Crystal & Space group & System & Functional & Remark & Result \\
\hline
trigonal CaCd$_{2}$Sb$_{2}$ & P-3m1, No. 164 & at 300 K & r2SCAN+rVV10 & - & force from third-order IFCs as % of that from second-order IFCs at classical thermal displacements 25; percentage contribution of four-phonon processes to the scattering of heat-carrying phonons 16; percentage contribution of tunneling to thermal conductivity 6 \\
rhombohedral ScSbSe$_{3}$ & R3m, No. 160 & - & r2SCAN+rVV10 and r2SCAN & signs depend on the cell's orientation & piezoelectric coefficient e15 0.48 C m⁻²; piezoelectric coefficient e22 1.23 C m⁻²; piezoelectric coefficient e31 0.51 C m⁻²; piezoelectric coefficient e33 0.82 C m⁻² \\
weberite-type Y$_{3}$TaO$_{7}$ & C222$_{1}$, No. 20 & hole-type charge carriers & r2SCAN+SOC & - & thermoelectric power at 900 K and a carrier density of 1e+18 cm⁻³ 760 uV/K; thermoelectric power at 900 K and a carrier density of 1e+19 cm⁻³ 562 uV/K; thermoelectric power at 900 K and a carrier density of 1e+20 cm⁻³ 365 uV/K; thermoelectric power at 900 K and a carrier density of 1e+21 cm⁻³ 181 uV/K \\
tetragonal Pd$_{5}$ZnP & P4/mmm, No. 123 & - & r2SCAN & - & Pd-projected ⟨ω$_{ph}$⟩ 141 cm⁻¹; Zn-projected ⟨ω$_{ph}$⟩ 126 cm⁻¹; P-projected ⟨ω$_{ph}$⟩ 283 cm⁻¹ \\
Mn4P6ON12 & I-43m & - & r2SCAN and HSE06 & - & frequency of the highest polar LO mode 1157 cm⁻¹ \\
hexagonal Zr$_{5}$Ga$_{3}$O & P6$_{3}$/mcm, No. 193 & - & r2SCAN & - & plasma frequency 2.4 eV; root mean square electron velocity on the Fermi surface 0.25 ×10⁶ m/s; D(E$_{F}$) including both spins 0.62 per eV per atom; electron-phonon coupling parameter λ$_{ep}$ 0.83; transport EPC parameter 0.83; phonon energy at which the cumulative transport electron-phonon coupling reaches half its total 12 meV \\
monoclinic NiAu$_{2}$F$_{8}$ & P2$_{1}$/c, No. 14 & - & r2SCAN+U and HSE06 & - & clamped-ion dielectric permittivity ε(∞) 2.73; lattice contribution to the permittivity ε$_{latt}$ 1.36; refractive index n 1.65; linear birefringence 0.210; R (below E$_{g}$) 0.060; electronic part of the polarisability (α$_{el}$) 13.2 Å³ per formula unit \\
CdS & P63mc & - & r2SCAN & - & explicit (electron-phonon) part of the temperature derivative of the energy gap at 300 K -0.43 meV/K; electron-phonon zero-point renormalization of the band gap (fixed lattice) -88 meV; phonon-induced band gap shift at 300 K (fixed lattice, including zero-point motion) -185 meV \\